First-principles data

Crystal  Symmetry  Theory  Result
In6GaP4As3  R3m  r2SCAN  lattice constant a 4.193 angstrom; unit-cell parameter c 72.00 angstrom; volumetric mass density 5.031 g/cm^3; average nearest-neighbor distance 2.544 angstrom
Ti6TaMoGe4  C2/m  PBEsol  formation enthalpy -0.55 eV per atom